DFT (r2SCAN) run on NaLi2AcAs2 (P-3m1) finished: electron effective mass m* = 0.53 m_e
DFT (r2SCAN) run on Y2Rh2In (C2/c) finished: number of electrons in occupied 5p states per In atom = 2.3, occupied In 5p band center relative to the Fermi level = -2.63 eV
r2SCAN+rVV10 run on Ba4SiP4 (P42/nmc) finished: effective mass of electrons in the (001) plane = 0.51 m_e, me*[001] = 0.65 m_e
DFT (r2SCAN) run on MgIrO4 (Pnc2) finished: net magnetization = 0.0 μ_B/atom